First-principles data

## hydroxylated m-HfO₂(-111) slab with 2.3 singly coordinated and 2.3 bridge-bonded OH groups per nm² of surface, surface O atom (bonded to H and Hf, and to Zr of the adsorbate; level with the adsorbate-free surface's top heavy atom) beside intact adsorbed Zr(NMe2)4, coverage 0.76 per nm²
r²SCAN+rVV10 results
remark: at best metastable, as a reacted form is lower
oxygen–hydrogen bond length: 0.96 angstrom
oxygen–hafnium bond length: 2.12 angstrom
O(surface)-Zr(adsorbate) bond distance: 2.17 angstrom

## α-cristobalite SiO2(101) with 2.4 OSiMe3 and 2.4 OH per nm², O atom (in a molecule with no bond to the surface; bonded to H and C; accepting an H bond from O, donating an H bond to O) of intact adsorbed iPrOH, coverage 0.61 per nm²
r²SCAN+rVV10 results
remark: one of several forms of this termination
oxygen–hydrogen bond length: 0.97 angstrom
oxygen–carbon bond length: 1.44 angstrom
accepted H-bond length (H···acceptor, O donor): 1.71 angstrom
H···O hydrogen-bond length (as donor): 2.05 angstrom
height relative to the topmost heavy atom of the surface before adsorption: -1.8 angstrom

## amorphous Al₂O₃ surface at a coverage of 7.2 OH per nm², surface O atom (bonded to H and Al, and to Al of the adsorbate; 0.5 Å below the adsorbate-free surface's top heavy atom) beside intact adsorbed AlMeCl2, coverage 0.90 per nm²
r²SCAN+rVV10 results
remark: one small patch, and a learned potential made the glass; the surface is metastable, as it has a lower form
oxygen–hydrogen bond length: 0.96 angstrom
oxygen–aluminum bond length: 1.92 angstrom
O(surface)-Al(adsorbate) bond distance: 1.82 angstrom

## clean Mo(110) surface, O atom (bonded to H and C, and to Mo of the surface) of intact adsorbed BuOH, coverage 0.89 per nm²
r²SCAN+rVV10 results
oxygen–hydrogen bond length: 0.97 angstrom
oxygen–carbon bond length: 1.45 angstrom
distance from adsorbate O to the bonded surface Mo atom: 2.23 angstrom
height relative to the topmost heavy atom of the surface before adsorption: 2.3 angstrom

## clean, distorted cubic TaN(100) surface, O atom (in OH; bonded to H, and to Ta of the surface) of reacted H2O (split into OH (on Ta) and H (on N)), coverage 0.65 per nm²
r²SCAN+rVV10 results
remark: the thin slab distorts; the surface is metastable, as it has a lower form; other products may be lower
oxygen–hydrogen bond length: 0.96 angstrom
distance from adsorbate O to the bonded surface Ta atom: 1.93 angstrom
height relative to the topmost heavy atom of the surface before adsorption: 1.4 angstrom

## bare TiN (100) substrate, O atom (bonded to H and C; donating an H bond to N) of intact adsorbed HCOOH, coverage 0.86 per nm²
r²SCAN+rVV10 results
remark: at best metastable, as a reacted form is lower
oxygen–hydrogen bond length: 1.11 angstrom
oxygen–carbon bond length: 1.29 angstrom
H···N hydrogen-bond length (as donor): 1.45 angstrom
height relative to the topmost heavy atom of the surface before adsorption: 2.6 angstrom

## OH/H-terminated Si(100)-(2×1) (one of each per dimer, all OH on the same side of the dimer row), O atom (in C5H8O2; bonded to H and C; accepting an H bond from O, donating an H bond to O) of reacted acetylacetone (enol) (inserted into a surface Si-Si bond), coverage 0.85 per nm²
r²SCAN+rVV10 results
remark: other products may be lower
oxygen–hydrogen bond length: 0.98 angstrom
oxygen–carbon bond length: 1.37 angstrom
accepted H-bond length (H···acceptor, O donor): 1.81 angstrom
H···O hydrogen-bond length (as donor): 1.76 angstrom
height relative to the topmost heavy atom of the surface before adsorption: 1.6 angstrom

## β-Si₃N₄(0001) surface with 6.0 OH and 6.0 NH groups per nm², surface O atom (bonded to H and Si; accepting an H bond from N, donating an H bond to N; level with the surface's top heavy atom; one of 9 alike)
r²SCAN+rVV10 results
remark: the surface is metastable, as it has a lower form
oxygen–hydrogen bond length: 0.97 angstrom
oxygen–silicon bond length: 1.63 angstrom
accepted H-bond length (H···acceptor, N donor): 2.20 angstrom
H···N hydrogen-bond length (as donor): 2.00 angstrom

## amorphous InGaZnO₄ surface at a coverage of 6.9 OH per nm², surface O atom (bonded to H and Ga, and to Mg of the adsorbate; accepting an H bond from O; 0.8 Å below the adsorbate-free surface's top heavy atom) beside the adsorbed product of the step O-Mg(C5H5)* + H2O → O-Mg(OH)* + CpH (earlier: MgCp2 binds at O-H and loses Cp as CpH), coverage 0.86 per nm²
r²SCAN+rVV10 results
remark: one small patch, and a learned potential made the glass; the surface is metastable, as it has a lower form; the product may have lower forms
oxygen–hydrogen bond length: 0.96 angstrom
oxygen–gallium bond length: 1.91 angstrom
O(surface)-Mg(adsorbate) bond distance: 2.15 angstrom
accepted H-bond length (H···acceptor, O donor): 2.09 angstrom

## hydroxylated m-ZrO₂(-111) slab with 4.5 bridge-bonded OH per nm² of surface, surface O atom (bonded to H and Zr; accepting an H bond from O; 0.8 Å above the adsorbate-free surface's top heavy atom) beside intact adsorbed iPrOH, coverage 0.75 per nm²
r²SCAN+rVV10 results
remark: a bond of the surface opens
oxygen–hydrogen bond length: 0.96 angstrom
oxygen–zirconium bond length: 2.13 angstrom
accepted H-bond length (H···acceptor, O donor): 1.46 angstrom

## pristine NiSi(010) in the Pnma setting with b as the smallest lattice parameter, O atom (bonded to H and C, and to Si of the surface; donating an H bond to O) of intact adsorbed hexafluoroacetylacetone (enol), coverage 0.89 per nm²
r²SCAN+rVV10 results
remark: the thin slab distorts; the surface is metastable, as it has a lower form
oxygen–hydrogen bond length: 1.04 angstrom
oxygen–carbon bond length: 1.49 angstrom
distance from adsorbate O to the bonded surface Si atom: 1.83 angstrom
H···O hydrogen-bond length (as donor): 1.50 angstrom
height relative to the topmost heavy atom of the surface before adsorption: 1.5 angstrom

## bare AlN(10-10), O atom (bonded to H and C, and to Al of the surface) of intact adsorbed EtOH, coverage 1.08 per nm²
r²SCAN+rVV10 results
remark: at best metastable, as a reacted form is lower
oxygen–hydrogen bond length: 0.97 angstrom
oxygen–carbon bond length: 1.46 angstrom
distance from adsorbate O to the bonded surface Al atom: 1.90 angstrom
height relative to the topmost heavy atom of the surface before adsorption: 1.8 angstrom